Computed values

Ge4SiSn7 [P3m1]; GFN1-xTB (tight binding); lowest optical phonon at the zone centre (negative if imaginary): 19.14 cm⁻¹
CaZnBr2 (calcium zinc bromide) [R-3m]; DFT (PBEsol); lowest optical phonon at the zone centre (negative if imaginary): -26.18 cm⁻¹; mean electronic relative permittivity: 3.443; long-wavelength refractive index (mean over directions): 1.855; birefringence (extraordinary less ordinary index): -0.131
Pt6SnSb (platinum tin antimonide) [Fm-3m]; DFT (PBEsol); lowest optical phonon at the zone centre (negative if imaginary): -49.57 cm⁻¹
Cs2Zn2SnTe4 (cesium zinc tin telluride) [C2/m]; DFT (PBEsol); lowest optical phonon at the zone centre (negative if imaginary): 39.26 cm⁻¹
Al4As2PSb [I-4]; r2SCAN meta-GGA; lowest optical phonon at the zone centre (negative if imaginary): 101.4 cm⁻¹; mean lattice thermal conductivity at 300 K: 38.65 W/(m K); lattice thermal conductivity across the c axis at 300 K: 40.17 W/(m K); lattice thermal conductivity along the c axis at 300 K: 35.61 W/(m K); mean lattice thermal conductivity at 300 K with a single isotope of each element: 39.39 W/(m K)
Nb7Ta intermetallic [I4/mmm]; PET-MAD-S 1.6 (machine-learned potential); lowest optical phonon at the zone centre (negative if imaginary): 85.86 cm⁻¹
Sc2SSeTe [P21/m]; r2SCAN+D3(BJ); lowest optical phonon at the zone centre (negative if imaginary): 61.16 cm⁻¹
Sr3Ca3SnS8 (strontium calcium tin sulfide) [R-3m]; DFT (PBEsol); lowest optical phonon at the zone centre (negative if imaginary): 71.14 cm⁻¹
HfSi2GeO8 [Immm]; DFT (PBEsol); lowest optical phonon at the zone centre (negative if imaginary): 27.41 cm⁻¹; mean electronic relative permittivity: 4.272; mean lattice thermal conductivity at 300 K: 8.496 W/(m K); mean lattice thermal conductivity at 300 K with a single isotope of each element: 8.567 W/(m K); long-wavelength refractive index (mean over directions): 2.067
BaMgBiH (barium magnesium bismuth hydride) [P4/nmm]; SevenNet-l3i5 (machine-learned potential); lowest optical phonon at the zone centre (negative if imaginary): 39.51 cm⁻¹
BaBiO6SnTa [Cm]; HSE06 hybrid DFT; lowest optical phonon at the zone centre (negative if imaginary): 67.85 cm⁻¹
Ag2MgSe4Si [I-42m], +3% uniaxial strain along [001], other dimensions held; r2SCAN meta-GGA; lowest optical phonon at the zone centre (negative if imaginary): 42.24 cm⁻¹
BaAuGe3 (barium gold germanide) [I4mm]; DFT (PBEsol); lowest optical phonon at the zone centre (negative if imaginary): 76.81 cm⁻¹
TaW2S4 (tantalum tungsten sulfide) [C2/m], on the lattice of VW2S4; DFT (PBEsol); lowest optical phonon at the zone centre (negative if imaginary): 132.5 cm⁻¹
cubic MgO2, -3% biaxial strain in the (001) plane; SevenNet-0 (machine-learned potential); lowest optical phonon at the zone centre (negative if imaginary): 155.6 cm⁻¹
CsHNaP [P3m1], at 2 GPa; SG4; lowest optical phonon at the zone centre (negative if imaginary): 110.6 cm⁻¹; mean electronic relative permittivity: 5.132; long-wavelength refractive index (mean over directions): 2.265